compound, space group, functional, remark, enthalpy of formation [eV/atom], observed
Ba2MgCdPt4In2, C222, rev-vdW-DF2, -, -0.7, -
Sn5SSe2Te2, R-3m, r2SCAN, -, -0.3, -
AsBa₄Sb, Cmcm, GAM, -, -0.5, -
HfNiSi2, Pmn21, PBEsol, -, -0.7, -
C₅GeSi₄, Cm, LDA, doubtful: it includes the strain energy of another functional's geometry, 0.6, -
CaTaGe, P4/nmm, HSE06, doubtful: it includes the strain energy of another functional's geometry, -0.5, -
CsRbGa2S4, C2, PBEsol, -, -1.1, -
aluminum arsenate, Cmmm, LDA, -, -2.3, AlAsO4 (P3121): formation enthalpy = -2.4721 eV/atom (298.15 K)
Ir₆NbTi, P4/mmm, r2SCAN, -, -0.7, -
CsH₅Rb₄, R3̄m, r2SCAN+D4, -, -0.3, -
BCaIr₃, Pm3̄m, HSE06, -, -0.4, -
LiSe₂Y, P3̄m1, r2SCAN, -, -1.9, -
Zr3Mg2, R-3m, LDA, doubtful: it includes the strain energy of another functional's geometry, 0.2, -
Ge₂Si₄Ta₂Zr, C222, MACE-MPA-0 (machine-learned potential), -, -0.4, -
B3AlN2As2, Cm, HSE06, -, -0.2, -
Ga₆NbTi, P4/mmm, HSE06, -, -0.4, -